DFT results

At the PBEsol level, a single Mn adatom on Rh(111) (remark: the same calculation in r2SCAN+rVV10 missed its lab check on metal adatoms) shows an energy of adsorption from the free atom (negative for stable adsorption) of -3.982 eV.

According to RPBE//rev-vdW-DF2, NbF5 adsorbed on Si-terminated NbSi2(10-12) precovered with 13.7 Si per nm² (1.53 nm² cell) (remark: the same calculation in rev-vdW-DF2 missed its lab check on clean surfaces; a ligand has nearly left the adsorbed molecule; the layer has a lower arrangement that the search missed) has an adsorbate binding energy (negative = attractive) of -0.21 eV and an adsorption energy difference from the bare surface (positive if weaker) of -0.88 eV.

According to transition-state theory with Eckart tunneling on r2SCAN-D4//ωB97X-D3(BJ), the formation of Mo(OH)Cl₄F from MoOCl₄ and HF via gas-phase addition (remark: not checked against measurements; may be far slower at low pressure) has a log₁₀[k∞(100 °C)/(cm³ molec⁻¹ s⁻¹)] of -24.0, a log₁₀[k∞(200 °C)/(cm³ molec⁻¹ s⁻¹)] of -21.7, a log₁₀[k∞(300 °C)/(cm³ molec⁻¹ s⁻¹)] of -20.2 and a log₁₀[k∞(400 °C)/(cm³ molec⁻¹ s⁻¹)] of -19.1.

At the HSE06 level, Nb substituting for Ga in wurtzite GaN (lowest formation energy configuration for each q) (remark: not checked against measurements) shows a (+2/+1) level relative to the valence band maximum of 2.35 eV, a pressure dependence of the (+2/+1) level above EV, d(ET − EV)/dP of -4 meV/GPa and a shift per unit pressure of the (+2/+1) trap depth measured from the conduction band edge, EC − ET of 42 meV/GPa.